Computed values

Crystal  Space group  Theory  Remark  Energy of mixing from BaSi2 and BaGe2 in the P6/mmm structure [meV/atom]
orthorhombic ordered BaSi₀.₅Ge₁.₅  Imm2  DFT-LDA  doubtful: it includes the strain energy of another functional's geometry  11.69